At the r2SCAN+D4 level, LaLuCu2O2Se2 (P4mm) (-2.4% uniaxial strain along [100], other dimensions held) shows an energy relative to the unstrained structure of 5.764 meV atom⁻¹ and a uniaxial stress σ (positive in tension) of -4.678 GPa.
At the GGA-PBEsol level, Ga5Al2P3Sb4 (R3m) (+3% biaxial strain in the (0001) plane) shows an energy relative to the unstrained structure of 17.79 meV atom⁻¹ and an average in-plane stress (tensile positive) of 3.628 GPa.
At the MACE-MPA-0 (machine-learned potential) level, C54 TiSi2 (#70) (+2.4% [100] uniaxial strain) shows an energy relative to the unstrained structure of 5.698 meV atom⁻¹ and a uniaxial stress σ (positive in tension) of 5.449 GPa.
According to DFT-LDA, half-Heusler ZrIrSb ((001) biaxial strain, ε = -3.6%) has an energy relative to the unstrained structure of 48.48 meV atom⁻¹ and an average in-plane stress (tensile positive) of -10.83 GPa.
At the LAK level, cubic TaMnIrAl (#216) (-0.75% [111] uniaxial strain) shows an energy relative to the unstrained structure of 0.994 meV atom⁻¹ and a uniaxial stress σ (positive in tension) of -2.883 GPa.
At the AM05 level, cubic C (#227) (-1.5% [110] uniaxial strain) shows an energy relative to the unstrained structure of 4.887 meV atom⁻¹ and a uniaxial stress σ (positive in tension) of -18.37 GPa.
At the GGA-PBEsol level, monoclinic PbGe2Te3 (#8) ((001) biaxial strain, ε = +1%) shows an energy relative to the unstrained structure of 1.050 meV atom⁻¹ and an average in-plane stress (tensile positive) of 0.578 GPa.
At the GGA-PBEsol level, antiperovskite Sr3SnO (-1.6% [001] uniaxial strain) shows an energy relative to the unstrained structure of 1.907 meV atom⁻¹ and a uniaxial stress σ (positive in tension) of -1.486 GPa.
At the DFT-LDA level, Mg2Zn2SeTe3 (P-4m2) (+0.75% shear strain between [100] and [001]) shows an energy relative to the unstrained structure of 0.086 meV atom⁻¹ and a τ_shear of 0.127 GPa.
According to r²SCAN, monoclinic SrZrSi2O7 (#5) ((001) biaxial strain, ε = +1%) has an energy relative to the unstrained structure of 1.673 meV atom⁻¹ and an average in-plane stress (tensile positive) of 2.079 GPa.
At the rVV10 level, trigonal ordered GaTe0.75Se0.25 (#156) (+0.75% shear, axes [0001] and [11-20]) shows an energy relative to the unstrained structure of 0.042 meV atom⁻¹ and a τ_shear of 0.059 GPa.
According to rVV10, 2H-MoTe2 (+1.2% shear, axes [11-20] and [0001]) has an energy relative to the unstrained structure of 0.192 meV atom⁻¹ and a τ_shear of 0.194 GPa.
At the MACE-MPA-0 (machine-learned potential) level, tetragonal LaAgOSe (#129) (+1% [001] uniaxial strain) shows an energy relative to the unstrained structure of 0.354 meV atom⁻¹ and a uniaxial stress σ (positive in tension) of 0.570 GPa.
At the GGA-PBEsol level, rhombohedral ordered Hg0.25Zn0.75S0.75Te0.25 (#160) (-1.6% [1-100] uniaxial strain) (remark: doubtful: the cells may differ in a second way, such as a distortion that only some of them made, so their differences needn't come from the stated change) shows an energy relative to the unstrained structure of -0.544 meV atom⁻¹ and a uniaxial stress σ (positive in tension) of -0.208 GPa.
According to DFT-LDA, tetragonal ordered Mg0.5Zn0.5O (#123) (under uniaxial strain of +1% in the [110] direction, other dimensions fixed) has an energy relative to the unstrained structure of 0.718 meV atom⁻¹ and a uniaxial stress σ (positive in tension) of 2.885 GPa.
According to DFT-LDA, rhombohedral ordered Cd0.8Hg0.2S0.2Se0.8 (#160) ((0001) biaxial strain, ε = +1.6%) has an energy relative to the unstrained structure of 3.930 meV atom⁻¹ and an average in-plane stress (tensile positive) of 1.491 GPa.